{"compound": "amorphous InGaZnO4 of low density (5.53 g/cm³)", "system": "O atom (of a hydroxyl; neighbours Ga at 1.90 Å (which has 5 O), Zn at 2.10 Å (4 O), Zn at 2.13 Å (4 O); H at 0.993 Å; 0.99 Å from the defect) at interstitial H (charge +1; as a hydroxyl; nearest metals Ga at 2.3 Å, Zn at 2.4 Å, Zn at 2.5 Å, Zn at 2.5 Å and Ga at 2.9 Å)", "method": "r²SCAN with a full core hole", "remark": "such values missed their lab check; a learned potential made the glass", "shift of the onset of the O K-edge absorption (relative to the same atom without the defect) [eV]": 2.00, "shift of the centroid of the O K-edge absorption (relative to the same atom without the defect) [eV]": 0.88}
{"compound": "amorphous Ga-Zn oxide (Ga:Zn = 5:1)", "system": "O atom (neighbours Ga at 1.85 Å (which has 5 O), Ga at 1.90 Å (3 O), Zn at 1.97 Å (5 O); 3.24 Å from the defect) at an O vacancy (charge 0; the missing O was bonded to 3 Ga; nearest metals Ga at 1.5 Å, Ga at 1.7 Å, Ga at 2.9 Å, Ga at 3.0 Å and Zn at 3.5 Å)", "method": "r²SCAN with half a core hole", "remark": "such values missed their lab check; a learned potential made the glass", "shift of the onset of the O K-edge absorption (relative to the same atom without the defect) [eV]": -0.46, "shift of the centroid of the O K-edge absorption (relative to the same atom without the defect) [eV]": 0.05}